Calculated properties

- initially bare diamond(100), with symmetric dimers (2×1), after adsorbing 15.8 HF per nm², 1.01 nm² cell: r2SCAN+rVV10 (remark: r2SCAN+rVV10's magnetism here may be an artefact) mean Bader charge of added F bonded to 1 H -0.76 e, mean F-H bond distance for added F coordinated to 1 H 0.958 angstrom
- initially bare 4H-SiC(11-20), after adsorbing 3.7 HF per nm², 1.07 nm² cell: r2SCAN+rVV10 mean Bader charge of added F bonded to 1 Si -0.89 e, mean F-Si bond distance for added F coordinated to 1 Si 1.603 angstrom
- initially bare β-Si3N4(10-10), after adsorbing 13.6 H per nm², 1.32 nm² cell: r2SCAN+rVV10 (remark: a rebuilt layer, which a real surface needn't reach) mean Bader charge of added H bonded to 1 Si -0.72 e, mean H-Si bond distance for added H coordinated to 1 Si 1.482 angstrom
- initially bare Pd(111), after adsorbing 22.9 F per nm², 0.79 nm² cell: r2SCAN+rVV10 (remark: a rebuilt layer, which a real surface needn't reach; r2SCAN+rVV10's magnetism here may be an artefact) mean Bader charge of added F bonded to 2 Pd -0.58 e, mean F-Pd bond distance for added F coordinated to 2 Pd 2.011 angstrom
- GaN(0001) carrying 0.75 F per outermost Ga atom, with 2.9 N/nm² each replaced by 3 F, 1.05 nm² surface cell: r2SCAN+rVV10 (remark: a rebuilt layer, which a real surface needn't reach; the polar slab has an unscreened field) mean net Bader charge on added F coordinated to 2 Ga and lying more than 0.6 Å below at least one of them -0.77 e, mean length of the bonds from added F to its Ga neighbours (2 bonded, one or more over 0.6 Å higher than the F) 1.951 angstrom
- initially bare tetragonal SrTiO3(001), SrO-ended, after replacing 2.5 O per nm² by 2 Cl each, 1.21 nm² cell: r2SCAN+rVV10 (remark: a rebuilt layer, which a real surface needn't reach) mean Bader net atomic charge of added chlorine atoms bonded to 4 strontium and 1 titanium -0.82 e, mean chlorine–titanium bond length for newly added chlorine bonded to 4 strontium and 1 titanium 2.883 angstrom, avg. Cl–Sr bond length, added Cl coordinated by 4 Sr and 1 Ti atoms 3.089 angstrom